r2SCAN predicts that NiAu2Zn (P4/mmm, #123) has an average volume per atom of 14.7 Å3/atom.

AM05 gives In4NAs3 (P3m1) (at 3 GPa) an average volume per atom of 23.9 Å3/atom.